{"compound": "Tb3P2S", "space_group": "Immm, #71", "method": "linear response in r2SCAN", "electron-phonon coupling constant": 0.23}
{"compound": "In3CuP2S2", "space_group": "P-4m2, #115", "method": "HSE06", "calculated Eg [eV]": 1.06}